Q: What does HSE06 give for hydrogen at an interstitial site (H_{i}) in ferroelectric orthorhombic HfO2 (net spin moment: 1 μB for charge 0, 0 μB for charge -1, metastable defect configuration for charge 0) (remark: one charge is never the lowest (negative U); from an extrapolated curve; such barriers missed their lab check, and real ones can be far lower)?
A: The classical capture barrier from the configuration-coordinate curves (electron capture at charge 0) is 0.08 eV.